Computed values

Task: estimate the HSE06+D3(BJ) result for ZrMo₃S₈ (Imm2, #44).
Answer: density of states within about 0.4 eV of the Fermi energy 0.164 states/eV per atom

Task: estimate the mBEEF result for Hf_{V} in VCo₃ (Pm3̄m, #221) (12.5% Hf doping).
Answer: density of states within about 0.4 eV of the Fermi energy 0.692 states/eV per atom

Q: What does PBEsol give for As substituting for Si in Ge8SiC (Imm2) (1 in 5)?
A: The density of states within about 0.4 eV of the Fermi energy is 0.130 states/eV per atom.

Task: estimate the HSEsol result for S_{N} (next to 6 Ti) in Ti₂V₂AlN₃ (P6₃/mmc, #194) (16.7% S doping).
Answer: density of states within about 0.4 eV of the Fermi energy 0.395 states/eV per atom

Task: estimate the PBEsol result for Ti4AuC2As (P-6m2).
Answer: density of states within about 0.4 eV of the Fermi energy 0.625 states/eV per atom

Q: What does vdW-DF give for neutral V_{Hf} (next to 6 N) in Hf₂Nb₄CN₅ (P3m1, #156) (48 atoms per supercell)?
A: The density of states within about 0.4 eV of the Fermi energy is 0.259 states/eV per atom.

Q: What does r2SCAN give for Zr_{Ta} (next to 12 Mn, 3 Ta and 1 Ti) in TiTa₃Mn₈ (P3m1, #156) (1/9 substitution)?
A: The density of states within about 0.4 eV of the Fermi energy is 0.822 states/eV per atom, the spin polarization near the Fermi level is 31.86 % and the largest on-site spin moment is 1.565 μB.

Task: estimate the rev-vdW-DF2 result for Mg₂HfZrRh₄ (P4/mmm, #123).
Answer: density of states within about 0.4 eV of the Fermi energy 0.332 states/eV per atom

Task: estimate the BEEF-vdW result for V₈MoW₃Ni₄ (I4/mmm, #139).
Answer: density of states within about 0.4 eV of the Fermi energy 1.219 states/eV per atom

Q: What does r2SCAN give for Co_{Ni} (site 1 of 3) in Ni₇Ge (P6̄m2, #187) (4.76% Co doping)?
A: The density of states within about 0.4 eV of the Fermi energy is 1.050 states/eV per atom, the spin polarization near the Fermi level is -63.37 %, the net spin magnetisation per cell is 12.86 μB and the largest on-site spin moment is 2.120 μB.

Q: What does r2SCAN+D3(BJ)-ATM give for K2HfTaO6 (Fm-3m)?
A: The density of states within about 0.4 eV of the Fermi energy is 0.489 states/eV per atom.

Task: estimate the HSEsol result for neutral V_{Ru} in Nb₂MoRu (P4/mmm, #123) (32 atoms per supercell).
Answer: density of states within about 0.4 eV of the Fermi energy 0.345 states/eV per atom

Task: estimate the HSE06 result for neutral V_{Ge} in Ti₃TaGe₂Si₆ (C222, #21) (24 atoms per supercell).
Answer: density of states within about 0.4 eV of the Fermi energy 0.320 states/eV per atom

Q: What does r2SCAN give for Pd substituting for Cu (site 1 of 2) in MnPtCu2 (I-4m2) (1 in 16)?
A: The density of states within about 0.4 eV of the Fermi energy is 0.228 states/eV per atom, the spin polarization near the Fermi level is 7.25 %, the net spin magnetisation per cell is 0.106 μB and the largest on-site spin moment is 4.055 μB.

Q: What does r2SCAN+rVV10 give for TaPd₆Te (P4/mmm, #123)?
A: The density of states within about 0.4 eV of the Fermi energy is 0.477 states/eV per atom.

Q: What does r2SCAN give for BaAgPb (Cmcm)?
A: The density of states within about 0.4 eV of the Fermi energy is 0.886 states/eV per atom.

Task: estimate the PBEsol result for AgZn7Ga4 (P-3m1).
Answer: density of states within about 0.4 eV of the Fermi energy 0.273 states/eV per atom

Q: What does LDA give for Cu_{Li} in LiIrSn₄ (Fmmm, #69) (1/4 substitution)?
A: The density of states within about 0.4 eV of the Fermi energy is 0.256 states/eV per atom.

Q: What does PBEsol give for a neutral Mg vacancy (next to 4 Ga and 5 Mg) in BaMg3Ga2 (P-1) (36-atom cell)?
A: The density of states within about 0.4 eV of the Fermi energy is 0.535 states/eV per atom.

Q: What does HSE06 give for a neutral S vacancy (site 1 of 3) in TaMoS3Se (P-3m1) (36-atom cell)?
A: The density of states within about 0.4 eV of the Fermi energy is 0.307 states/eV per atom.

Task: estimate the r2SCAN+rVV10 result for SrNi₆P₂ (P4/mmm, #123).
Answer: density of states within about 0.4 eV of the Fermi energy 0.975 states/eV per atom, spin polarization near the Fermi level -28.74 % and largest on-site spin moment 0.788 μB

Q: What does HISS give for As_{In} in TiAl3-type Pd₃In (1/8 substitution)?
A: The density of states within about 0.4 eV of the Fermi energy is 0.246 states/eV per atom.

Task: estimate the HSE06 result for neutral V_{S} in Zr₄InC₂S (P6̄m2, #187) (32 atoms per supercell).
Answer: density of states within about 0.4 eV of the Fermi energy 0.226 states/eV per atom

Q: What does r2SCAN give for Ag_{Pt} in Ru₂PtCuAl₂ (P4/mmm, #123) (1/4 substitution)?
A: The density of states within about 0.4 eV of the Fermi energy is 0.778 states/eV per atom.